Formula & Space group & Case & Functional & Remark & Result \\
\hline
low quartz (SiO2) & - & Si vacancy paired with H in an interstitial position, total magnetization (μB): 1 for q = -2, 0 for q = -3, metastable minimum for q = -3 & HISS & one charge is never the lowest (negative U); an unsure charge correction; such values missed their lab check & vertical electron photoionization energy of the defect in charge state -3 4.43 eV; Eem^vert (h⁺ capture, initial q = -3) 4.54 eV \\
wurtzite GaN & - & substitutional Al on the Ga site paired with H in an interstitial position, net magnetization 1 μB (q = 0), 0 μB (q = -1) & r2SCAN meta-GGA & one charge is never the lowest (negative U); the pair isn't bound at some charges; such energies were too low in their lab check & vertical electron photoionization energy of the defect in charge state -1 1.79 eV; Eem^vert (h⁺ capture, initial q = -1) 0.57 eV \\
monoclinic HfO2 & - & substitutional Ta on the Hf site paired with H in an interstitial position, total magnetization (μB): 1 for q = -1, 2 for q = -2, metastable minimum for q = -1 & HSE06 hybrid DFT & the pair isn't bound at some charges; such energies were too low in their lab check & vertical electron photoionization energy of the defect in charge state -2 1.28 eV \\
α-Al2O3 & R-3c, No. 167 & substitutional F on the O site paired with an O vacancy, net magnetization 1 μB (q = 0), 0 μB (q = -1) & r2SCAN meta-GGA & such energies were too low in their lab check & vertical electron photoionization energy of the defect in charge state -1 2.08 eV; Eem^vert (h⁺ capture, initial q = -1) 5.07 eV \\
C-type Y2O3 & - & substitutional F on the O site, net magnetization 0 μB (q = +1), 1 μB (q = 0) & r2SCAN meta-GGA & such energies were too low in their lab check & vertical electron photoionization energy of the defect in charge state 0 1.69 eV \\
monoclinic ZrO2 & P2_1/c, No. 14 & substitutional C on the O site, O sublattice position coordinated by 3 Zr atoms, mean separation 2.09 Å, total spin magnetization 1 μB (charge state +5), 0 μB (charge state +4), metastable state of the +5 defect & HISS & it has rearranged away from the named sites; one charge is never the lowest (negative U); the host also self-traps holes; such values missed their lab check & vertical photoionisation energy for hole release from charge state +5 3.83 eV \\
wurtzite ZnO & P63mc & Na on Zn's site next to a vacancy of O, net spin 1 μB at charge 0 and 0 μB at charge -1 & HSE06 hybrid DFT & one charge is never the lowest (negative U); such energies were too low in their lab check & vertical electron photoionization energy of the defect in charge state -1 1.64 eV; Eem^vert (h⁺ capture, initial q = -1) 0.90 eV \\